Computed values

Calculations on the reaction NBN* → BN* + N* on Ir(211) with r2SCAN+rVV10//rev-vdW-DF2 (remark: the same calculation in rev-vdW-DF2 missed its lab check; the barrier may be too low, as DFT didn't follow the whole path) yield an activation barrier relative to the adsorbed reactant of 0.54 eV.
Calculations on the decomposition of surface-bound MoO2Cl2 to surface-bound MoOCl2 and O on Mo(321) with 10.8 coadsorbed H atoms per nm² (1.11 nm² of surface per periodic cell) with r2SCAN+rVV10//rev-vdW-DF2 (remark: the same calculation in rev-vdW-DF2 missed its lab check on clean surfaces' barriers; a pose with a barely broken bond is lower; an adsorbed state may be short-lived; it may split as it lands; the layer rearranges into a higher form than its reference, and a lower one may exist) yield an activation barrier relative to the adsorbed reactant of 0.47 eV.
Calculations on RhO(CH2CHCH2)(ads) → RhO(ads) + CH2CHCH2(ads) on Rh(111) with RPBE//rev-vdW-DF2 yield an activation barrier relative to the adsorbed reactant of 1.00 eV.
With r2SCAN+rVV10//rev-vdW-DF2, we obtain for the elementary step Al(CH3)3Cl* + * → Al(CH3)2Cl* + CH3* on Al-terminated RuAl(100) (remark: the same calculation in rev-vdW-DF2 missed its lab check; an adsorbate has partly split; only an estimate, as no saddle converged) an activation barrier relative to the adsorbed reactant of 0.50 eV.
With optB88-vdW//rev-vdW-DF2, we obtain for the reaction AlBr* → Al* + Br* on Al/Sc-terminated Al3Sc(111) (remark: the same calculation in rev-vdW-DF2 missed its lab check) an activation barrier relative to the adsorbed reactant of 0.11 eV and an apparent activation energy relative to the gas-phase reactant of -1.87 eV.
Calculations on the reaction SiIN(CH3)2* → N(CH3)2* + SiI* on Si-terminated C49-TiSi2(021) (axes a < c < b) with RPBE//rev-vdW-DF2 yield an activation barrier relative to the adsorbed reactant of 0.21 eV.
Calculations on the reaction SiH2Br* → SiHBr* + H* on Si-terminated TaSi2(10-12) with r2SCAN+rVV10//rev-vdW-DF2 (remark: the same calculation in rev-vdW-DF2 missed its lab check; further bonds break past the saddle) yield an activation barrier relative to the adsorbed reactant of 0.04 eV.
Calculations on CH3NC(CH3)O(ads) → CH3C(O)NCH2(ads) + H(ads) on the Ru(0001) surface with rev-vdW-DF2 (remark: this method missed its lab check) yield an activation barrier relative to the adsorbed reactant of 0.51 eV.
With RPBE//rev-vdW-DF2, we obtain for the reaction HCl* → Cl* + H* on Ni/Si-terminated NiSi(111) precovered with 2.6 Si per nm² (1.16 nm² of surface per periodic cell) an activation barrier relative to the adsorbed reactant of 0.25 eV, a reverse reaction barrier with respect to separately adsorbed products of 1.54 eV, an apparent activation energy relative to the gas-phase reactant of 0.28 eV and a difference in gas-referenced transition-state energy between the covered and clean surfaces (covered − clean) of 0.10 eV.
Calculations on Ni(PF3)* → Ni* + PF3* on the Al/Ni-terminated (110) surface of NiAl with r2SCAN+rVV10//rev-vdW-DF2 (remark: the same calculation in rev-vdW-DF2 missed its lab check; an earlier saddle may be higher; the saddle is mainly another motion than the bond's breaking) yield an activation barrier relative to the adsorbed reactant of 0.71 eV.
Calculations on the reaction cyclo[CCHCHCHCHCH]* → CHCHCHCHCHC* on Si-terminated tetragonal MoSi2(112) with r2SCAN+rVV10//rev-vdW-DF2 (remark: the same calculation in rev-vdW-DF2 missed its lab check; the surface itself rearranges; a much lower path may exist) yield an activation barrier relative to the adsorbed reactant of 2.37 eV.
Calculations on PH3* → PH2* + H* on Al/Ir-terminated IrAl(110) with r2SCAN+rVV10//rev-vdW-DF2 (remark: the same calculation in rev-vdW-DF2 missed its lab check) yield an activation barrier relative to the adsorbed reactant of 0.31 eV and an apparent activation energy relative to the gas-phase reactant of -1.77 eV.
Calculations on the reaction Mo(C6H6)2* → Mo(cyclo[CCHCHCHCHCH])(C6H6)* + H* on Mo/N-terminated β-Mo2N(001) with RPBE//rev-vdW-DF2 (remark: the reactant is unbound in this method, so this means little) yield an activation barrier relative to the adsorbed reactant of 0.35 eV.
Calculations on SiH3OH(ads) → SiH2OH(ads) + H(ads) on the W(110) surface with RPBE//rev-vdW-DF2 (remark: it probably has a faster way to split) yield an activation barrier relative to the adsorbed reactant of 0.03 eV and an apparent activation energy relative to the gas-phase reactant of -2.16 eV.
With RPBE//rev-vdW-DF2, we obtain for the surface reaction SiC* → C* + Si* over the Al-terminated (110) plane of Al3Ti an activation barrier relative to the adsorbed reactant of 1.05 eV.
With rev-vdW-DF2, we obtain for cyclo[C(CH2CH3)CH2CH2CH2CH](ads) → cyclo[C(CH2CH3)CH2CH2CHCH](ads) + H(ads) over Si-terminated CoSi2 (111) (remark: this method missed its lab check) an activation barrier relative to the adsorbed reactant of 0.83 eV and an apparent activation energy relative to the gas-phase reactant of 0.11 eV.
Calculations on the elementary step Ti(NH)I3* → TiI3* + NH* on TiN(100) with mixed N/Ti termination with r2SCAN+rVV10//rev-vdW-DF2 (remark: the same calculation in rev-vdW-DF2 missed its lab check) yield an activation barrier relative to the adsorbed reactant of 2.77 eV.
With optB88-vdW//rev-vdW-DF2, we obtain for the reaction Ti(N(CH3)2)2* → Ti(CH3NCH2)(N(CH3)2)* + H* on Si-terminated TiSi(210) (axes b < c < a) (remark: the same calculation in rev-vdW-DF2 missed its lab check; the barrier may be too low, as DFT didn't follow the whole path) an activation barrier relative to the adsorbed reactant of 0.69 eV.
With optB88-vdW//rev-vdW-DF2, we obtain for the reaction Al(C2H5)* → Al* + C2H5* on Al/Co-terminated CoAl(110) (remark: the same calculation in rev-vdW-DF2 missed its lab check) an activation barrier relative to the adsorbed reactant of 1.35 eV.
Calculations on SiCl transfer from adsorbed cyclo[C(CH2CH3)(SiCl)CHCHCHCH] to the Si-terminated IrSi(011) surface (axes b < a < c) to leave adsorbed EtCp with RPBE//rev-vdW-DF2 yield an activation barrier relative to the adsorbed reactant of 0.39 eV.
With RPBE//rev-vdW-DF2, we obtain for the reaction Ti(N(CH3)2)Cl* → Ti(N(CH3)2)* + Cl* on Al-terminated γ-TiAl(110) (remark: may include the slab's own magnetism; the top lies below the separated reactants or products) an activation barrier relative to the adsorbed reactant of 0.99 eV.
Calculations on the reaction CF2C(O)CC(CF3)O* → CF3C(O)CC(CF)O* + F* on Al-terminated θ-CuAl2(001) with optB88-vdW//rev-vdW-DF2 (remark: the same calculation in rev-vdW-DF2 missed its lab check; the surface itself rearranges) yield an activation barrier relative to the adsorbed reactant of 0.32 eV.